First-principles data

Q: What does GGA-PBEsol give for the band of the O-H stretch of hydrogen-bonded OH bonded to Hf and Si (one mode per cell) at the reacting site after the step Hf-O-H* + InMe3 → Hf-O-InMe2* + CH4 (earlier: HfCl4 binds at O-H and loses Cl as HCl, then H2O replaces the grafted group's Cl with OH, releasing HCl (three times)) on α-cristobalite SiO₂(101) surface with 4.9 single silanol groups per nm² (1.6 nm² cell) (remark: not checked against measurements; noisy force constants; the product may have lower forms; rough, from few k-points)?
A: The sum of the two in-plane components of the infrared intensity per cell is 340 km/mol.

Q: What does r2SCAN+rVV10 give for the band of the rock of NH2 bonded to Si (2 modes per cell) at the reacting site before the step N-H* + SiMe3(NMe2) → N-SiMe3* + HNMe2 on NH₂/NH-terminated β-Si₃N₄(101̄0) (4.5 NH₂ nm⁻², 4.5 NH nm⁻²) (1.3 nm² cell) (remark: not checked against measurements)?
A: The I_IR per cell (E ⊥ surface) is 0.1 km/mol.

Task: estimate the GGA-PBEsol result for the band of the symmetric Hf-O stretch of OH bonded to two Hf (mixed with the bend of OH bonded to two Hf; Hf-O stretch of OH bonded to two Hf; 2 modes per cell) at the reacting site after the step O-H* + HfCl4 → O-HfCl3* + HCl on hydroxylated monoclinic HfO2(-111), with 2.3 terminal OH and 2.3 bridging OH per nm² (1.3 nm² cell) (remark: not checked against measurements; the product may have lower forms; less sure, as it couples to atoms that were held; rough, from few k-points).
Answer: sum of the two in-plane components of the infrared intensity per cell 230 km/mol

Q: What does r2SCAN+rVV10 give for the band of the Ga-O stretch of OH bonded to Ga (one mode per cell) at the reacting site after the step O-SiH3* + H2O → O-SiH2(OH)* + H2 (earlier: SiH3(NiPr2) binds at O-H and loses NiPr2 as HNiPr2) on a-InGaZnO₄ surface at a coverage of 6.9 OH/nm² (1.2 nm² cell) (remark: not checked against measurements; one small patch, and a learned potential made the glass; the product may have lower forms)?
A: The I_IR per cell (E ⊥ surface) is 12 km/mol.